Calculations on the step Ir(cyclo-CCH$_{2}$CH$_{2}$CHCHCH$_{2}$CH$_{2}$CH)(EtCp)* → Ir(EtCp)* + cyclo-CCH$_{2}$CH$_{2}$CHCHCH$_{2}$CH$_{2}$CH* on Ir(211) with harmonic transition-state theory on RPBE//rev-vdW-DF2 (remark: an adsorbate's ring lies on the surface, and has nearly left its metal; the saddle has no imaginary mode on a rigid slab) yield a log10 of the forward rate constant in s⁻¹ (200 °C) of 10.6, a log10 of the forward rate constant in s⁻¹ (300 °C) of 11.0, a log10 of the forward rate constant in s⁻¹ (400 °C) of 11.3 and a log10 of the backward rate constant in s⁻¹ (300 °C, per site at unit coverages) of 3.5.
With harmonic transition-state theory on rev-vdW-DF2, we obtain for the dissociation of adsorbed CH$_{3}$CH$_{2}$I into adsorbed C$_{2}$H$_{5}$ and I on PF$_{3}$-precovered Rh(111) (3.0 PF$_{3}$ per nm²) (slab area 1.01 × 10⁻¹⁴ cm² per cell) (remark: this method missed its lab check on clean surfaces' barriers) a log10 of the forward rate constant in s⁻¹ (200 °C) of 7.0, a log10 of the forward rate constant in s⁻¹ (300 °C) of 8.0, a log10 of the forward rate constant in s⁻¹ (400 °C) of 8.7 and a log10 of the backward rate constant in s⁻¹ (300 °C, per site at unit coverages) of -2.8.